DFT results

formula  symmetry  case  method  remark  ⁷⁵As isotropic hyperfine coupling constant a_iso [MHz]  ⁷⁵As dipolar hyperfine coupling A_dip (A∥ = A_iso + 2A_dip) [MHz]
zinc blende GaAs  -  V_Ga–Hᵢ center, charge -1, spin 1/2, about Cs symmetry, nucleus: As with 3 Ga at 2.43 to 2.46 Å, with the most spin, mean of 2 alike  PBEsol on HSE06 geometries  probably depends on the cell's size; the isotropic part lacks core polarization; in a test radical the isotropic part was over 25% off the all-electron value  211  56.5
monoclinic ZrO2  P21/c  As on O's site, charge 0, spin 1/2, on the O site with 3 Zr at a mean 2.09 Å, about C1 symmetry, nucleus: As with 4 Zr at 2.49 to 2.83 Å and 3 O at 2.60 to 2.81 Å, part of the defect and with the most spin  DD-PBE0 on HSE06 geometries  this charge is never the stable one; the isotropic part lacks core polarization  5.88  220
alpha-quartz SiO₂  -  As_Si–V_Si center, charge 0, spin 1/2, about C1 symmetry, nucleus: As with 4 O at 1.60 to 1.73 Å, part of the defect, 3.85 Å from the atom with the most spin  PBEsol on HSE06 geometries  the isotropic part lacks core polarization; in a test radical the isotropic part was over 25% off the all-electron value  -1.06  0.21
β-Si₃N₄  P6₃/m  As_Si, charge 0, spin 1/2, about Cs symmetry, nucleus: As with 4 N at 1.84 to 1.93 Å, part of the defect and with the most spin  DD-PBE0 on HSE06 geometries  this charge is never the stable one; the isotropic part lacks core polarization  5076  53.7